According to r²SCAN, a bromine-on-selenium substitution in ordered Hg$_{0.5}$Zn$_{0.5}$Se [P$\bar{4}$m2, No. 115] (1 out of 16) has a substitutional energy of 0.44 eV.
According to GGA-PBEsol, an antimony-on-tin substitution in CaBi$_2$SnO$_6$ (calcium bismuth tin oxide) [R3, No. 146] (1 out of 4) has a substitutional energy of 2.18 eV.
At the r²SCAN level, an indium-on-silver substitution in intermetallic BaAg$_2$Al [P6$_3$/mmc, No. 194] (1 out of 16) shows a cell parameter a of 4.632 Å, a c-axis lattice parameter of 11.68 Å, a doped-site bond distance d$_{avg}$, averaged over the 6 nearest neighbours of 2.881 Å and a relative change in volume per atom of 0.867 %.
According to GGA-PBEsol, ReMoB4 [Cm] has a DOS within ~0.4 eV of E$_F$ of 0.247 states/eV per atom.
At the r²SCAN level, intermetallic ScTiAg$_4$ [P4/mmm, No. 123] shows a formation energy per atom of -0.13 eV atom⁻¹.
According to r²SCAN, KCuSi$_2$ (potassium copper silicide) [P4/mmm, No. 123] has an electron band mass of 0.45 m_0.
According to GGA-PBEsol, Ti substituting for Al (next to 1 As and 3 Sb) in Al4PAsSb2 [P3m1] (1 in 36) has a substitutional energy of 1.05 eV.
According to HSE, a neutral Ga-on-Al antisite (site 1 of 2) in In4GaAl2P7 [Imm2] (28-atom cell) has a calculated maximum gap around the Fermi energy of 1.911 eV and a calculated E$_{gap}$ (HOMO-LUMO) of 1.911 eV.
At the MS1 level, a neutral yttrium interstitial in intermetallic YPdGa$_2$Al$_4$ [P4/mmm, No. 123] (32-atom supercell, referenced to the pure elements) (remark: doubtful: it includes the strain energy of another functional's geometry) shows a formation energy of 2.64 eV.
According to HSE, NiLaO$_6$I [P312, No. 149] has an electron band mass of 0.71 m_0.
At the HSE level, the (101) surface of Ag$_2$TeI$_4$ [I4/m, No. 87] (11.0-Å-thick slab) shows a calculated band gap of 2.46 eV.
According to optB88-vdW, Pd substituting for Rh in La2RhZn3 [Pmm2] (1 in 4) has a DOS within ~0.4 eV of E$_F$ of 0.745 states/eV per atom.
At the GGA-PBEsol level, a thin film exposing the (001) face of MgZrN$_2$ (magnesium zirconium nitride) (film thickness ca. 11 Å, Miller–Bravais indices {11-20} in the hexagonal parent, Cu substitution at the outermost Mg positions) (remark: doubtful) shows a vacuum work function of 3.46 eV.
According to r²SCAN, intermetallic IrNiCu$_4$Ag [Cm, No. 8] has a theoretical density of 11.53 g/cm^3, an average distance from each atom to its closest neighbor of 2.497 Å, a cell parameter a of 8.840 Å, a cell length b of 2.612 Å, a c-axis lattice parameter of 7.654 Å and a lattice angle β of the conventional cell of 92.72 degrees.
At the r²SCAN level, Co$_3$NiB$_4$ (cobalt nickel boride) [Cm, No. 8] shows a formation energy per atom of -0.28 eV atom⁻¹.
At the r²SCAN level, a mercury-on-indium substitution (site 1 of 7) in intermetallic Ti$_5$In$_{11}$ [P4mm, No. 99] (1 out of 22) shows a substitutional energy of 0.28 eV.
At the HSE level, a rhodium-on-cobalt substitution (site 1 of 2) in intermetallic Ti$_6$Co$_7$Al$_{16}$ [Fm$\bar{3}$m, No. 225] (1 out of 7) shows a DOS within ~0.4 eV of E$_F$ of 0.521 states/eV per atom.
According to GAM, the (100) surface of CsTl$_4$I$_5$ (cesium thallium iodide) [Immm, No. 71] (9.9-Å-thick slab) (remark: doubtful: it includes the strain energy of another functional's geometry) has a surface energy of 0.13 J/m^2.
According to GGA-PBEsol, the (110) surface of Ti4Ru5Ga [P4/mmm] (4.3 Å film) has a surface energy of 2.57 J/m^2.
At the r²SCAN level, the (100) surface of intermetallic Pd$_5$Ag$_4$ [I4/mmm, No. 139] (8.4-Å-thick slab) shows a DOS within ~0.2 eV of E$_F$ of 0.696 states/eV per atom.
At the rev-vdW-DF2 level, an oxygen-on-nitrogen substitution in BaPdN (barium palladium nitride) [P4$_2$/mmc, No. 131] (1 out of 8) (remark: doubtful: it includes the strain energy of another functional's geometry) shows a substitutional energy of -2.88 eV.
At the r2SCAN+D3(BJ) level, an arsenic-on-selenium substitution (site 3 of 6) in NbWMoSe$_6$ (niobium tungsten molybdenum selenide) [Cm, No. 8] (1 out of 18) shows a DOS within ~0.4 eV of E$_F$ of 0.382 states/eV per atom.
At the rVV10 level, an isolated sheet of ScSbSe$_2$Te [Cm, No. 8] (2-layer-thick film) shows a calculated band gap of 0.24 eV.
According to rVV10, an isolated sheet of PbCdSn$_2$S$_4$ (lead cadmium tin sulfide) [Pm, No. 6] (thickness 1 layer) (remark: doubtful) has a hole effective mass (harmonic mean over directions) of 0.489 m_0.
At the PET-OMAD-S (machine-learned potential) level, Nb$_2$HfCN$_2$ [I4mm, No. 107] shows a formation energy per atom of -1.29 eV atom⁻¹.
According to GGA-PBEsol, the (010) surface of Ti3MoCo2Si3 [Amm2] (5.4 Å film) has a magnetic moment of 0.12 μ_B/atom.
At the HISS level, the (100) surface of intermetallic CuZn$_2$Al [Pmmn, No. 59] (8.6-Å-thick slab) (remark: doubtful) shows a DOS within ~0.2 eV of E$_F$ of 0.204 states/eV per atom.
At the HSEsol level, a nitrogen-on-oxygen substitution (site 11 of 14) in La$_2$Si$_2$O$_7$ (lanthanum disilicate) [P1, No. 1] (1 out of 28) shows a calculated maximum gap around the Fermi energy of 2.817 eV, a calculated E$_{gap}$ (HOMO-LUMO) of 2.670 eV, a total spin moment m$_s$ of the cell of 1 μB and a largest local magnetic moment (spin contribution) of 0.586 μB.
According to r²SCAN, the (10$\bar{1}$0) surface of intermetallic MgCu$_2$ [P6$_3$/mmc, No. 194] (12.8-Å-thick slab) has a DOS within ~0.2 eV of E$_F$ of 0.362 states/eV per atom.
According to r²SCAN, Mo substituting for Mg in wolframite-type MgWO4 [P2/c] (1 in 4) (remark: doubtful: two programs disagree under PBEsol) has a largest local magnetic moment (spin contribution) of 1.869 μB.
At the GGA-PBEsol level, a zirconium-on-niobium substitution (site 1 of 2) in intermetallic NbIr [Pmma, No. 51] (1 out of 12) shows a DOS within ~0.4 eV of E$_F$ of 0.862 states/eV per atom.
According to MACE-MPA-0+D3(BJ) (machine-learned potential), an indium-on-tin substitution (next to 3 S and 3 Se) in Sn$_2$Hf$_2$S$_5$Se$_3$ [P3m1, No. 156] (1 out of 6) has a substitutional energy of 0.32 eV.